Simulation summary

La$_2$YAg$_2$Al$_7$ (space group R$\bar{3}$m) by r²SCAN -> ε$_2$^inter(0.5 eV) 45, ε$_2$^inter(0.75 eV) 39, ε$_2$^inter(1 eV) 36, ε$_2$^inter(1.25 eV) 38, ε$_2$^inter(1.5 eV) 32, ε$_2$^inter(2 eV) 33
Mg$_2$CuGa$_3$ (space group Pmm2) by r²SCAN -> ε$_2$^inter(3 eV) 15, ε$_2$^inter(5 eV) 4.1
YCu$_9$In$_2$ (space group R$\bar{3}$m) by r²SCAN -> ε$_2$^inter(0.5 eV) 146, ε$_2$^inter(0.75 eV) 74, ε$_2$^inter(1 eV) 50, ε$_2$^inter(1.25 eV) 32, ε$_2$^inter(1.5 eV) 21, ε$_2$^inter(2 eV) 17
1T-PdTe$_2$ by r²SCAN+rVV10 -> ε$_2$^inter(3 eV) 6.2, ε$_2$^inter(5 eV) 3.5
La3MgIn12 (space group P4/mmm) by r²SCAN -> ε$_2$^inter(0.5 eV) 80, ε$_2$^inter(0.75 eV) 88, ε$_2$^inter(1 eV) 72, ε$_2$^inter(1.25 eV) 53, ε$_2$^inter(1.5 eV) 40, ε$_2$^inter(2 eV) 22
MgPd$_8$Te$_2$ (space group C2/m) by r²SCAN -> ε$_2$^inter(3 eV) 11, ε$_2$^inter(5 eV) 5.1
Y$_2$MgPt$_2$ (space group P4/mbm) by r²SCAN -> ε$_2$^inter(3 eV) 13, ε$_2$^inter(5 eV) 5.4
PdRhTe (space group P2$_1$/m) by r²SCAN -> ε$_2$^inter(3 eV) 12, ε$_2$^inter(5 eV) 6.2
Mg$_5$Pd$_3$Ag (space group P6$_3$/mcm) by r²SCAN -> ε$_2$^inter(0.5 eV) 128, ε$_2$^inter(0.75 eV) 44, ε$_2$^inter(1 eV) 20, ε$_2$^inter(1.25 eV) 10, ε$_2$^inter(1.5 eV) 6.9, ε$_2$^inter(2 eV) 5.6
Hf$_2$Ni$_2$Ir$_2$ZnAl (space group P$\bar{4}$m2) by r²SCAN -> ε$_2$^inter(3 eV) 12, ε$_2$^inter(5 eV) 14
Sr$_3$Au$_4$In (space group Immm) by r²SCAN -> ε$_2$^inter(0.5 eV) 42, ε$_2$^inter(0.75 eV) 24, ε$_2$^inter(1 eV) 15, ε$_2$^inter(1.25 eV) 9.6, ε$_2$^inter(1.5 eV) 8.6, ε$_2$^inter(2 eV) 6.7
Sc$_3$RhIn$_2$GaGe$_2$ (space group Amm2) by r²SCAN -> ε$_2$^inter(3 eV) 19, ε$_2$^inter(5 eV) 9.1
SrCuIn$_5$ (space group P4/mmm) by r²SCAN -> ε$_2$^inter(0.5 eV) 84, ε$_2$^inter(0.75 eV) 63, ε$_2$^inter(1 eV) 44, ε$_2$^inter(1.25 eV) 37, ε$_2$^inter(1.5 eV) 35, ε$_2$^inter(2 eV) 19
Y$_6$GeSb$_3$Se$_2$ (space group C2/m) by r²SCAN+rVV10 -> ε$_2$^inter(3 eV) 10, ε$_2$^inter(5 eV) 9.3
PuAu$_2$Si$_2$ (space group I4/mmm) by r²SCAN -> ε$_2$^inter(3 eV) 14, ε$_2$^inter(5 eV) 8.0
MgAgGa (space group I4mm) by r²SCAN -> ε$_2$^inter(0.5 eV) 26, ε$_2$^inter(0.75 eV) 41, ε$_2$^inter(1 eV) 48, ε$_2$^inter(1.25 eV) 35, ε$_2$^inter(1.5 eV) 23, ε$_2$^inter(2 eV) 22
Mg$_6$Ni$_{16}$As$_7$ (space group Fm$\bar{3}$m) by r²SCAN -> ε$_2$^inter(3 eV) 9.8, ε$_2$^inter(5 eV) 5.7
Sr$_2$PtZn$_3$Ge$_4$ (space group P$\bar{4}$m2) by r²SCAN -> ε$_2$^inter(3 eV) 14, ε$_2$^inter(5 eV) 7.6
NiRh (space group C2/m) by r²SCAN -> ε$_2$^inter(0.5 eV) 106, ε$_2$^inter(0.75 eV) 78, ε$_2$^inter(1 eV) 62, ε$_2$^inter(1.25 eV) 56, ε$_2$^inter(1.5 eV) 44, ε$_2$^inter(2 eV) 29
RhTi6N4 (space group Cmcm) by r²SCAN -> ε$_2$^inter(3 eV) 11, ε$_2$^inter(5 eV) 8.2
Y$_2$Ag$_2$Ga$_3$ (space group Cmcm) by r²SCAN -> ε$_2$^inter(3 eV) 11, ε$_2$^inter(5 eV) 9.1
Cu$_2$Ag$_5$ (space group I4/mmm) by r²SCAN -> ε$_2$^inter(3 eV) 3.7, ε$_2$^inter(5 eV) 3.9
Sr$_3$PdIn$_3$Sn$_2$ (space group P$\bar{6}$2m) by r²SCAN -> ε$_2$^inter(3 eV) 11, ε$_2$^inter(5 eV) 5.0
La$_2$Ag$_4$Zn$_3$Al (space group P$\bar{4}$m2) by r²SCAN -> ε$_2$^inter(0.5 eV) 123, ε$_2$^inter(0.75 eV) 55, ε$_2$^inter(1 eV) 35, ε$_2$^inter(1.25 eV) 25, ε$_2$^inter(1.5 eV) 19, ε$_2$^inter(2 eV) 13
YFeAl$_5$ (space group P4/mmm) by r²SCAN -> ε$_2$^inter(0.5 eV) 65, ε$_2$^inter(0.75 eV) 43, ε$_2$^inter(1 eV) 36, ε$_2$^inter(1.25 eV) 31, ε$_2$^inter(1.5 eV) 28, ε$_2$^inter(2 eV) 22
La2InSi2 (space group Pbam) by r²SCAN -> ε$_2$^inter(0.5 eV) 39, ε$_2$^inter(0.75 eV) 31, ε$_2$^inter(1 eV) 34, ε$_2$^inter(1.25 eV) 32, ε$_2$^inter(1.5 eV) 27, ε$_2$^inter(2 eV) 25
LaSc$_4$Ag$_5$ (space group P4/mmm) by r²SCAN -> ε$_2$^inter(0.5 eV) 92, ε$_2$^inter(0.75 eV) 37, ε$_2$^inter(1 eV) 17, ε$_2$^inter(1.25 eV) 10, ε$_2$^inter(1.5 eV) 10, ε$_2$^inter(2 eV) 7.4
Sr$_2$Pt$_4$As$_2$P (space group I$\bar{4}$m2) by r²SCAN -> ε$_2$^inter(3 eV) 11, ε$_2$^inter(5 eV) 6.4
Ba2Pt2Sn (space group C2/c) by r²SCAN -> ε$_2$^inter(0.5 eV) 30, ε$_2$^inter(0.75 eV) 31, ε$_2$^inter(1 eV) 23, ε$_2$^inter(1.25 eV) 22, ε$_2$^inter(1.5 eV) 20, ε$_2$^inter(2 eV) 16
SrMg4 (space group I4/m) by r²SCAN -> ε$_2$^inter(0.5 eV) 50, ε$_2$^inter(0.75 eV) 62, ε$_2$^inter(1 eV) 66, ε$_2$^inter(1.25 eV) 45, ε$_2$^inter(1.5 eV) 32, ε$_2$^inter(2 eV) 11
Y$_8$GeSe$_3$S$_3$ (space group R$\bar{3}$m) by r²SCAN -> ε$_2$^inter(3 eV) 4.7, ε$_2$^inter(5 eV) 6.3
YMgAl (space group P63/mmc) by r²SCAN -> ε$_2$^inter(3 eV) 17, ε$_2$^inter(5 eV) 6.0